DFT results

When Cl on C's site next to vanadium (V, which isn't a vacancy) on Si's site in 4H-SiC [P63mc] (4H polytype, charge +3, spin 1/2, on the quasi-cubic site of C and the quasi-cubic site of Si, about Cs symmetry, nucleus: Si with 4 C at 1.85 to 1.94 Å and 1 V at 2.62 Å, 2.62 Å from the atom with the most spin, mean of 2 alike) is calculated with DFT-HSE06 (remark: the isotropic part lacks core polarization), the isotropic ²⁹Si hyperfine coupling a is -25.6 MHz and the axial ²⁹Si hyperfine coupling b (A∥ = a + 2b) is -1.03 MHz.
We ran r2SCAN on HSE06 geometries on Mn on Si's site in Si2N2O [Cmc21] (charge -2, spin 5/2, about C1 symmetry, nucleus: Si with 1 O at 1.64 Å and 3 N at 1.65 to 1.75 Å, 3.07 Å from the atom with the most spin) (remark: the isotropic part lacks core polarization) and found that its isotropic ²⁹Si hyperfine coupling a is -3.65 MHz and its axial ²⁹Si hyperfine coupling b (A∥ = a + 2b) is -0.49 MHz.
When the (Zn_Si + Cr_i) complex in silicon (charge 0, spin 2, about Cs symmetry, nucleus: Si with 3 Si at 2.34 to 2.38 Å, 1 Zn at 2.43 Å and 1 Cr at 2.70 Å, 2.7 Å from the atom with the most spin) is calculated with r2SCAN on HSE06 geometries (remark: the isotropic part lacks core polarization), the isotropic ²⁹Si hyperfine coupling a is -0.59 MHz and the axial ²⁹Si hyperfine coupling b (A∥ = a + 2b) is -2.59 MHz.
When Al on Si's site next to Al on Si's site in β-Si3N4 [P63/m] (charge -1, spin 1/2, about Cs symmetry, nucleus: Si with 4 N at 1.74 Å, 3.33 Å from the atom with the most spin, mean of 2 alike) is calculated with PBEsol on HSE06 geometries (remark: the isotropic part lacks core polarization), the isotropic ²⁹Si hyperfine coupling a is 3.62 MHz and the axial ²⁹Si hyperfine coupling b (A∥ = a + 2b) is -0.48 MHz.